Computed values

We ran DFT (r2SCAN) on W substituting for Mo in Hf2MoZn2 [Cmmm] (1 in 7) and found that its density of states within about 0.4 eV of the Fermi level is 0.699 states/eV per atom.
When a substitutional Al impurity at the Nb site in delta′-niobium nitride [P6₃/mmc] (on 1 of 18 sublattice sites) is calculated with hybrid DFT (HSE06), the density of states within about 0.4 eV of the Fermi level is 0.183 states/eV per atom.